Simulation summary

Compound & Space group & Theory & Result \\
\hline
SrPaBr$_6$ & C2/c, no. 15 & r2SCAN+rVV10 & mean Bader basin volume (Sr) 19.6 Å³; mean Bader basin volume (Pa) 20.7 Å³; mean Bader basin volume (Br) 42.5 Å³ \\
Nb12WO33 & C2 & r2SCAN shifted to the HSE06 gap & refractive index at 589 nm (along b) 2.24; refractive index at 589 nm (at 19° from a) 2.25; refractive index at 589 nm (at 52° from c) 2.30 \\
TlRuF$_6$ & R$\bar{3}$m, no. 166 & DFT (r2SCAN) & magnetic moment 0.00 μB per atom \\
HfRhPt & P6$_3$/mmc, no. 194 & DFT (r2SCAN) & states at the Fermi level per eV per atom of its element (Hf 5d) 0.64; states at the Fermi level per eV per atom of its element (Rh 4d) 0.41; states at the Fermi level per eV per atom of its element (Pt 5d) 0.21 \\
Rb4UBr7 & C2/m & r2SCAN+U & sizes of spin moments (with spin-orbit coupling, U) 2.65 μB; net spin moment (with spin-orbit coupling) 2.90 μB per formula unit \\
RbCaSbS$_4$ & P2$_1$/m, no. 11 & r2SCAN+rVV10 & band centre from the valence band top (filled shells, S 3p) -1.66 eV \\
PtSO$_4$ & C2/c, no. 15 & r2SCAN shifted to the HSE06 gap & refractive index at 589 nm (at 44° from a) 1.83; refractive index at 589 nm (along b) 1.91; refractive index at 589 nm (at 26° from c) 1.95 \\
LiSrLaTi$_3$O$_9$ & P3m1, no. 156 & DFT (r2SCAN) & energy above hull 54 meV/atom; cohesive energy 6.47 eV/atom; density 4.89 g/cm³ \\